First-principles data

* orthorhombic PtF₂Br₂ (Cmmm): HSE12 calculated minimum direct band gap 2.076 eV